First-principles data

[optB88-vdW//rev-vdW-DF2] Al(C2H5)(dmap) adsorbed on Al/Cu-terminated η2-CuAl(001) (axes b < c < a), dmap: 1-dimethylamino-2-propoxide (remark: the same calculation in rev-vdW-DF2 missed its lab check): E_f [Al(s)/CH4(g)/H2O(g)/NH3(g)/H2(g) references] = 2.37 eV
[HSE06] interstitial hydrogen near the interface of SiO2 with Si0.5Ge0.5(001) pseudomorphically strained to Si, 5.4 Å into the amorphous SiO2 from interface 1, bonded to 1 O at charge +1, bonded to 1 Si at charge -1, Fermi level at the VBM of Si0.5Ge0.5, against H2 molecules (remark: one site in one model; not checked against measurements): E_f (q = 0) = 2.29 eV
[optB88-vdW//rev-vdW-DF2] CH3O on the Al-terminated (110) surface of D0₂₃ ZrAl3 (remark: the same calculation in rev-vdW-DF2 missed its lab check): formation energy relative to CH4(g), H2O(g) and H2(g) = -0.77 eV
[r2SCAN+rVV10//rev-vdW-DF2] SiI2N(CH3)2/Mo5Si3(110) (Si-terminated) (remark: the same calculation in rev-vdW-DF2 missed its lab check; some starts fell apart, so it may be short-lived): formation energy against CH4(g), NH3(g), SiH4(g), HI(g) and H2(g) = -1.46 eV
[HSE06+D3(BJ)] tungsten vacancy near the interface of amorphous HfO2 on monolayer WSe2, 3.2 Å into the monolayer WSe2 from interface 2, at a site bonded to 6 Se, Fermi level at the VBM of monolayer WSe2, against bcc W (remark: one site in one model; the carrier is trapped on other atoms nearby; a hybrid's energy for a metal is a doubtful reference; not checked against measurements): E_f (q = -1) = 6.15 eV
[r2SCAN+rVV10//rev-vdW-DF2] CH2CN on the Ni/Si-terminated NiSi(010) surface (b < a < c setting) (remark: the same calculation in rev-vdW-DF2 missed its lab check): formation energy relative to CH4(g), NH3(g) and H2(g) = 2.45 eV
[rev-vdW-DF2] CH2NH2/NiAl(100) (Al-terminated) (remark: this method missed its lab check): formation energy relative to CH4(g), NH3(g) and H2(g) = -0.49 eV
[HSE06] interstitial O atom in the vicinity of the a-Al2O3/a-InGaZn4O7 interface, 4.3 Å into the amorphous InGaZn4O7 from interface 1, bonded to 1 Ga + 1 In + 2 Zn at charge 0, bonded to 2 Al + 1 In + 1 Zn at charge -2, Fermi level at the VBM of amorphous InGaZn4O7, against O2 molecules (remark: one site in one model; the defect moves or rebonds away from this site; not checked against measurements): E_f (q = 0) = 1.01 eV